Simulation summary

* trigonal CaZn2P2 (P-3m1, no. 164), +3% uniaxial strain parallel to [11-20]: PBEsol E(ε) − E(0) 7.018 meV per atom, applied uniaxial stress (σ > 0 for tension) 3.985 GPa
* monoclinic ZnCdSSe (Cm, no. 8), +1% (001) biaxial strain: PBEsol E(ε) − E(0) 1.203 meV per atom, mean in-plane stress (negative in compression) 0.817 GPa
* tetragonal CuAgZnGeS4 (I-4, no. 82), under +3.38% shear between [110] and [001]: PET-OMAD-S (machine-learned potential) E(ε) − E(0) 2.631 meV per atom, shear stress σs 1.271 GPa
* cubic barium aluminum niobate (Ba2AlNbO6) (Fm-3m, no. 225), +3% strain along [111], no Poisson relaxation: r2SCAN E(ε) − E(0) 12.06 meV per atom, applied uniaxial stress (σ > 0 for tension) 9.860 GPa
* c-titanium(IV) sulfide, under +2.25% shear between [110] and [001]: r2SCAN E(ε) − E(0) 1.254 meV per atom, shear stress σs 0.941 GPa
* Sn3Si7 (I-4m2), +3% uniaxial strain along [110]: SevenNet-l3i5 (machine-learned potential) E(ε) − E(0) 4.633 meV per atom, applied uniaxial stress (σ > 0 for tension) 2.060 GPa
* orthorhombic CsSnH (Ama2, no. 40), under +1.5% shear between [010] and [100]: LDA E(ε) − E(0) 0.054 meV per atom, shear stress σs 0.040 GPa
* α-tin (Fd-3m, no. 227), under +4.5% shear between [110] and [001]: PET-OMAD-S (machine-learned potential) E(ε) − E(0) 5.026 meV per atom, shear stress σs 1.013 GPa
* alpha-SnS (Pnma), +2% biaxial strain in the (100) plane: LAK E(ε) − E(0) 4.221 meV per atom, mean in-plane stress (negative in compression) 1.092 GPa
* BaYSe2F (P4/mmm), -2% biaxial strain in the (001) plane: r2SCAN E(ε) − E(0) 10.87 meV per atom, mean in-plane stress (negative in compression) -3.349 GPa
* rhombohedral Bi2Se3 (R-3m), -1.5% uniaxial strain along [0001]: r²SCAN+D3(BJ) E(ε) − E(0) 0.625 meV per atom, applied uniaxial stress (σ > 0 for tension) -0.464 GPa
* monoclinic InGa3P3Sb (Pm, no. 6), under +2.25% shear between [010] and [100]: BEEF-vdW E(ε) − E(0) 1.357 meV per atom, shear stress σs 0.781 GPa
* KLiO (Cmce), +1.5% shear strain between [100] and [010]: PET-OMAD-S+D3(BJ) (machine-learned potential) E(ε) − E(0) 0.038 meV per atom, shear stress σs 0.080 GPa
* fluorite-type nickel disilicide, -1.5% (110) biaxial strain: CHGNet 0.3.0 (machine-learned potential) E(ε) − E(0) -1.669 meV per atom, mean in-plane stress (negative in compression) 0.195 GPa
* CuAu-ordered copper indium diselenide, +1.5% (001) biaxial strain: r2SCAN E(ε) − E(0) 1.976 meV per atom, mean in-plane stress (negative in compression) 0.926 GPa
* zinc-blende mercuric selenide (F-43m, no. 216), -0.5% uniaxial strain parallel to [111]: r²SCAN+rVV10 E(ε) − E(0) 0.123 meV per atom, applied uniaxial stress (σ > 0 for tension) -0.258 GPa